Calculated properties

According to r2SCAN meta-GGA, an O atom (bonded to 3 In at 2.08 to 2.11 Å) in amorphous InZnO_x (In/Zn = 5/1) (melt-quench model no. 2, without defects) (remark: such values missed their lab check; a learned potential made the glass) has a C_Q(¹⁷O) of 4.61 MHz and a quadrupole asymmetry parameter η of 0.62.